Calculated properties

crystal  system  theory  result
Si(111), with one H on each top Si atom  etch step (*Si)3Si• + Br2(g) → (*Si)3SiBr + Br(g) (the dangling bond taking Br from Br2), 1.15 nm² cell  r2SCAN+rVV10  final-state length of the newly formed Si–Br bond 2.26 Å
α-quartz SiO2(0001) with 9.7 geminal silanols per nm²  etch step (*O)2SiF2 + HBr(g) → (*O)SiBrF2 + *OH (HBr breaking the Si-O back bond), 1.44 nm² cell  r2SCAN+rVV10  final-state length of the newly formed Si–Br bond 2.19 Å; final-state length of the newly formed O–H bond 0.97 Å